First-principles data

At the r²SCAN level, hafnium vanadium nitride (HfVN2) (space group Pmmn, #59) (lattice fixed to that of HfTiN2) shows a near-Fermi-level density of states (DOS, window half-width ≈ 0.2 eV) of 0.553 states/eV per atom. At the LDA level, ZrTiVS6 (space group P3m1) (on the lattice of ZrTiSnS6) shows a near-Fermi-level density of states (DOS, window half-width ≈ 0.2 eV) of 0.350 states/eV per atom, a spin polarization near EF of 80.21 % and a max. atomic spin moment ms of 1.098 μ_B. At the r²SCAN level, TiW2 intermetallic (space group Fd-3m, #227) shows a near-Fermi-level density of states (DOS, window half-width ≈ 0.2 eV) of 0.388 states/eV per atom, a direction-averaged ωp of 4.661 eV, a direction-averaged ρλ of 15.78 10⁻¹⁶ Ω m² and a relative total energy (P-3m1 phase taken as zero) of 102.6 meV/atom. According to HSE, Mg2GaSi (space group Amm2) (-1.5% uniaxial strain along [100]) has a near-Fermi-level density of states (DOS, window half-width ≈ 0.2 eV) of 0.155 states/eV per atom, a mean Fermi velocity ⟨vF⟩ of 10.49 10⁵ m/s, a strain energy of 1.617 meV/atom and a σ_uniaxial (tensile > 0) of -1.885 GPa. According to mBEEF, Rh2In2Sn intermetallic (space group P-3m1, #164) (biaxially strained by +3% in the (0001) plane) has a near-Fermi-level density of states (DOS, window half-width ≈ 0.2 eV) of 0.461 states/eV per atom, a strain energy of 28.05 meV/atom and an average in-plane stress (σxx + σyy)/2 (tensile > 0) of 7.572 GPa. According to LDA, NiSi2P3 (space group Imm2, #44) has a near-Fermi-level density of states (DOS, window half-width ≈ 0.2 eV) of 0.228 states/eV per atom. According to HSE, vanadium niobium carbide (VNbC2) (space group I41/amd, #141) (lattice fixed to that of TaNbC2) has a near-Fermi-level density of states (DOS, window half-width ≈ 0.2 eV) of 0.455 states/eV per atom. According to r²SCAN, W5Mo4 intermetallic (space group I4/mmm, #139) (at 2.5 GPa) has a near-Fermi-level density of states (DOS, window half-width ≈ 0.2 eV) of 0.453 states/eV per atom. At the r2SCAN+rVV10 level, Nb2IrCo3 intermetallic (space group R-3m, #166) shows a near-Fermi-level density of states (DOS, window half-width ≈ 0.2 eV) of 1.455 states/eV per atom. At the HSE level, magnesium hafnium carbide (MgHf3C) (space group Pm-3m, #221) (lattice fixed to that of MgTi3C) shows a near-Fermi-level density of states (DOS, window half-width ≈ 0.2 eV) of 0.285 states/eV per atom. According to OFR2, Al2Sn2Se3S (space group Fmm2, #42) (uniaxial strain ε = -3% along [010]) has a near-Fermi-level density of states (DOS, window half-width ≈ 0.2 eV) of 0.241 states/eV per atom, a strain energy of 2.228 meV/atom and a σ_uniaxial (tensile > 0) of -1.052 GPa. At the GGA-PBEsol level, NiAs-type TiSe (space group P63/mmc) (+2% biaxial strain in the (11-20) plane, other dimensions held) shows a near-Fermi-level density of states (DOS, window half-width ≈ 0.2 eV) of 0.569 states/eV per atom, a strain energy of 12.55 meV/atom and an average in-plane stress (σxx + σyy)/2 (tensile > 0) of 5.829 GPa. At the AM05 level, W3Ru intermetallic (space group Pm-3m, #221) shows a near-Fermi-level density of states (DOS, window half-width ≈ 0.2 eV) of 0.932 states/eV per atom and a mean Fermi velocity ⟨vF⟩ of 6.040 10⁵ m/s. At the HISS level, MgScPtRh intermetallic (space group F-43m, #216) (remark: doubtful) shows a near-Fermi-level density of states (DOS, window half-width ≈ 0.2 eV) of 0.259 states/eV per atom. At the r2SCAN-L level, hafnium titanium oxide (Hf2Ti2O) (space group P-3m1, #164) (lattice fixed to that of Hf2Zr2O) shows a near-Fermi-level density of states (DOS, window half-width ≈ 0.2 eV) of 0.924 states/eV per atom. At the r²SCAN level, Zr4RuCu intermetallic (space group Cmmm, #65) shows a near-Fermi-level density of states (DOS, window half-width ≈ 0.2 eV) of 0.592 states/eV per atom. At the MS0 level, Ag8CuNi intermetallic (space group Cmmm, #65) shows a near-Fermi-level density of states (DOS, window half-width ≈ 0.2 eV) of 0.314 states/eV per atom. According to GGA-PBEsol, beryllium lead sulfide (BePb2S3) (space group Immm, #71) has a near-Fermi-level density of states (DOS, window half-width ≈ 0.2 eV) of 0.128 states/eV per atom. At the r2SCAN-L level, ZrNbSiC (space group P63mc, #186) (lattice fixed to that of ZrNbAlC) shows a near-Fermi-level density of states (DOS, window half-width ≈ 0.2 eV) of 0.421 states/eV per atom. According to revTPSS, nickel germanide (NiGe) (space group P213, #198) (remark: doubtful: the average over energy may be far from the value at the Fermi level itself, and can even change the other way) has a near-Fermi-level density of states (DOS, window half-width ≈ 0.2 eV) of 0.413 states/eV per atom. At the HSE level, MgTiCu4 intermetallic (space group Cmmm, #65) (lattice fixed to that of MgTiAu4) shows a near-Fermi-level density of states (DOS, window half-width ≈ 0.2 eV) of 0.408 states/eV per atom. At the r²SCAN level, Rh2LiSi2 (space group P4/mbm) (on the lattice of Rh2PdSi2) shows a near-Fermi-level density of states (DOS, window half-width ≈ 0.2 eV) of 0.217 states/eV per atom. According to AM05, titanium arsenide (Ti4As5) (space group I4/m, #87) has a near-Fermi-level density of states (DOS, window half-width ≈ 0.2 eV) of 0.450 states/eV per atom. According to WC, cobalt platinum nickel silicide (CoPt2NiSi2) (space group R3m, #160) (biaxially strained by +1.5% in the (0001) plane) has a near-Fermi-level density of states (DOS, window half-width ≈ 0.2 eV) of 0.344 states/eV per atom. According to PBEsol+D3(BJ), Bi2GeS (space group I-42d, #122) has a near-Fermi-level density of states (DOS, window half-width ≈ 0.2 eV) of 0.499 states/eV per atom. According to vdW-DF-cx, palladium nickel silicide (PdNiSi2) (space group P4/mmm, #123) has a near-Fermi-level density of states (DOS, window half-width ≈ 0.2 eV) of 0.381 states/eV per atom and a mean Fermi velocity ⟨vF⟩ of 6.285 10⁵ m/s. According to rSCAN, ZrCuZn2 intermetallic (space group F-43m, #216) (lattice fixed to that of ZrAuZn2) has a near-Fermi-level density of states (DOS, window half-width ≈ 0.2 eV) of 0.370 states/eV per atom and a mean Fermi velocity ⟨vF⟩ of 6.408 10⁵ m/s. According to LDA, Rh2ZnAl (space group P4/mmm) has a near-Fermi-level density of states (DOS, window half-width ≈ 0.2 eV) of 0.262 states/eV per atom and a mean Fermi velocity ⟨vF⟩ of 7.536 10⁵ m/s. At the HSE level, Zr2Ni2Ga intermetallic (space group Cmmm, #65) (lattice fixed to that of Ti2Ni2Ga) shows a near-Fermi-level density of states (DOS, window half-width ≈ 0.2 eV) of 0.541 states/eV per atom. According to r²SCAN, Ba2Ir2AgRhB4 (space group C222, #21) has a near-Fermi-level density of states (DOS, window half-width ≈ 0.2 eV) of 0.378 states/eV per atom. At the r²SCAN level, NbNi6Ga intermetallic (space group P4/mmm, #123) shows a near-Fermi-level density of states (DOS, window half-width ≈ 0.2 eV) of 0.227 states/eV per atom. According to HSE, Hf3TiPd2 (space group P4mm) has a near-Fermi-level density of states (DOS, window half-width ≈ 0.2 eV) of 0.510 states/eV per atom.